Simulation summary

| crystal | symmetry | case | theory | remark | on-site spring constant k_min of zirconium in the most compliant direction [eV/Å²] | Zr self-force constant in the principal direction of intermediate stiffness [eV/Å²] | on-site force constant of Zr along the stiffest direction [eV/Å²] |
|---|---|---|---|---|---|---|---|
| wurtzite gallium mononitride | - | Zr_Ga, defect charge of +1 | DFT-HSE06 | from a small supercell, whose images affect the defect strongly | 24.4 | 29.2 | 29.2 |
| diamond (carbon) | - | Zr_C, neutral charge state | DFT-r2SCAN | - | 23.3 | 63.9 | 63.9 |
| 4H-SiC | P63mc | Zr on C's site, 4H polytype, quasi-cubic (k) C site, charge +1, 1 unpaired electron, Zr relaxed off the site | DFT-HSE06 | from a small supercell, whose images affect the defect strongly | 17.9 | 21.7 | 39.6 |
| bixbyite In2O3 | Ia-3 | Zr on In's site, C2-symmetric In site, charge +1 | DFT-r2SCAN | - | 20.8 | 22.5 | 22.7 |